Simulation summary

Ba2C2Te [C2/m, no. 12] by PBEsol -> calculated lowest direct bandgap 1.820 eV
Ga4SiO8 [C2/m], +1.5% biaxial strain in the (001) plane by HISS -> calculated lowest direct bandgap 5.562 eV
BeO [P42/mnm, no. 136], +2% (110) biaxial strain by CAM-B3LYP -> calculated lowest direct bandgap 12.23 eV; vs measured: unstrained BeO (P63mc): band gap = 10.6 eV
Mg3RbKGeP4 [P2, no. 3], -2.4% axial strain in the [001] direction by HSE06 -> calculated lowest direct bandgap 2.046 eV, ΔE vs. the undeformed cell 1.320 meV per atom, uniaxial stress σ (positive in tension) -0.726 GPa
Zn2HgCd5Se8 [P3m1, no. 156] by HSE06 -> calculated lowest direct bandgap 1.133 eV
Al4AsSb3 [P3m1, no. 156] by HSE06 -> calculated lowest direct bandgap 0.926 eV
LuInN2 [I41/amd] by HSEsol -> calculated lowest direct bandgap 2.180 eV
C54 Al2Ru, +0.5% (100) biaxial strain by WC (remark: doubtful: the gap is so narrow that the bands may be crossed or inverted) -> calculated lowest direct bandgap 1.202 eV